formula & case & theory & remark & thermochemical threshold energy at 0 K [eV] \\
\hline
gas-phase DEA reaction ScCl$_{3}$(OH$_{2}$) + e⁻ → ScCl$_{2}$(OH$_{2}$)⁻ + Cl & - & r2SCAN-D4//ωB97X-D3(BJ) & not checked against measurements & 4.31 \\
gas-phase dissociative ionization e⁻ + HCOOMe → OCH3 + HCO⁺ + 2 e⁻ & parent molecule: methyl formate & CCSD(T)//ωB97X-D3(BJ) & - & 12.37 \\
dissociative (e,2e) reaction of gas-phase HfS$_{2}$ leading to neutral HfS and the S⁺ ion & - & B2GP-PLYP-D3(BJ)//ωB97X-D3(BJ) & not checked against measurements & 14.86 \\
gas-phase DEA reaction CBr$_{2}$I$_{2}$ + e⁻ → CBrI$_{2}$⁻ + Br & - & CCSD(T)//ωB97X-D3(BJ) & not checked against measurements & -0.26 \\
the gas-phase dissociative electron attachment e⁻ + SeMe(NHMe) → SeMe + NHMe⁻ & - & CCSD(T)//ωB97X-D3(BJ) & not checked against measurements & 1.81 \\
gas-phase DEA reaction e⁻ + AsO → As⁻ + O & - & ωB97M-V//ωB97X-D3(BJ) & not checked against measurements & 4.06 \\
dissociative electron ionisation of an isolated MoF$_{2}$Cl$_{3}$ molecule into MoFCl$_{3}$⁺, atomic fluorine and 2 outgoing electrons & - & CCSD(T)//ωB97X-D3(BJ) & not checked against measurements; some of this molecule's thresholds have a large triples correction & 12.48 \\
gas-phase dissociative electron attachment e⁻ + Si(nPr)F3 → SiF3⁻ + nPr & - & B2GP-PLYP-D3(BJ)//ωB97X-D3(BJ) & not checked against measurements & 1.81 \\